## ScPb₂BiO₆ (space group P2₁/c), neutral Sc-on-Pb antisite, 40-atom cell, from the pure elements
r²SCAN results
remark: doubtful: the cell isn't fully relaxed
ΔE_f: -4.92 eV

## CsNaHgS₂ (space group C2/m), neutral Na vacancy, 30-atom cell, from the pure elements
LDA results
remark: doubtful: it includes the strain energy of another functional's geometry
ΔE_f: 3.29 eV

## NbAgIn₂ (space group P4/mmm), neutral Ag vacancy, 32-atom cell, from the pure elements
HSE06 results
remark: doubtful: it includes the strain energy of another functional's geometry
ΔE_f: 0.89 eV

## ZrAuCu₄ (space group F4̄3m), neutral Cu-on-Zr antisite, 24-atom cell, from the pure elements
PBEsol results
ΔE_f: 2.56 eV

## Sn₈GeSi₇ (space group P4̄), neutral Si self-interstitial, 32-atom cell, from the pure elements
PBEsol results
ΔE_f: 2.28 eV

## double perovskite MgLa₂GeO₆, neutral La vacancy, 30-atom cell, from the pure elements
HSE06 results
remark: doubtful: it includes the strain energy of another functional's geometry
ΔE_f: 14.02 eV

## NaBaBO₃ (space group C2/m), neutral Ba vacancy, 48-atom cell, from the pure elements
r2SCAN+D3(BJ)-ATM results
ΔE_f: 9.33 eV

## ScTaFe₄ (space group F4̄3m), neutral Sc vacancy, 24-atom cell, from the pure elements
PET-OMat-S (machine-learned potential) results
ΔE_f: 3.16 eV

## Rb₂Si₂Se₅ (space group C2/c), neutral Se vacancy (site 6 of 6), 36-atom cell, from the pure elements
PBEsol results
ΔE_f: 1.31 eV

## InAl₂B₃N₆ (space group Cm), neutral N vacancy (site 1 of 6), 36-atom cell, from the pure elements
LDA results
remark: doubtful: it includes the strain energy of another functional's geometry
ΔE_f: 4.34 eV

## In5AlAs2Sb4 (space group Pm), neutral In-on-Sb antisite (site 1 of 4), 24-atom cell, from the pure elements
PET-OMat-S (machine-learned potential) results
ΔE_f: 1.37 eV

## Na3Ba3PBi2 (space group P31m), neutral Na-on-Ba antisite, 27-atom cell, from the pure elements
PBEsol results
ΔE_f: 1.75 eV

## TiTaCo2Al4 (space group Pmm2), neutral Ta vacancy, 32-atom cell, from the pure elements
MACE-MPA-0 (machine-learned potential) results
ΔE_f: 0.90 eV

## Cr₂GaC (space group R3̄m), neutral Ga-on-Cr antisite, 28-atom cell, from the pure elements
PBEsol results
ΔE_f: 1.83 eV

## MgVF₆ (space group R3̄), neutral Mg vacancy, 32-atom cell, from the pure elements
optB88-vdW results
remark: doubtful: it includes the strain energy of another functional's geometry
ΔE_f: 6.87 eV

## CaGa2As2O7 (space group R32), neutral O interstitial, 36-atom cell, from the pure elements
r²SCAN results
ΔE_f: -1.13 eV

## Au₃Ag₂ (space group I4/mmm), neutral Ag-on-Au antisite (next to 8 Ag and 4 Au), 25-atom cell, Ag-rich
r²SCAN results
ΔE_f: -0.03 eV

## HfNi₇As₂ (space group I4/mmm), neutral As vacancy, 50-atom cell, from the pure elements
PBEsol results
ΔE_f: 2.54 eV

## ScRhGa₅ (space group P4/mmm), neutral Ga vacancy (12-fold site), 28-atom cell, from the pure elements
r²SCAN results
ΔE_f: 1.13 eV

## In₇P₂Sb₅ (space group P1), neutral In vacancy (site 2 of 7), 28-atom cell, from the pure elements
vdW-DF3-opt1 results
remark: doubtful: it includes the strain energy of another functional's geometry
ΔE_f: 2.37 eV

## NaLa₂TlTe₄ (space group P2/m), neutral La self-interstitial, 32-atom cell, from the pure elements
r²SCAN results
ΔE_f: 0.36 eV

## TaW2 (space group I4/mmm), neutral N interstitial, 27-atom cell, W-rich
OFR2 results
remark: doubtful: it includes the strain energy of another functional's geometry
ΔE_f: -1.31 eV

## FeCo₂ (space group P4/mmm), neutral Co-on-Fe antisite, 24-atom cell, Fe-rich
r2SCAN+rVV10 results
remark: doubtful: it includes the strain energy of another functional's geometry
ΔE_f: 0.65 eV

## Ti₇TaC₄ (space group R3m), neutral N interstitial defect, 24-atom cell, from the pure elements
TM results
remark: doubtful: it includes the strain energy of another functional's geometry
ΔE_f: -4.07 eV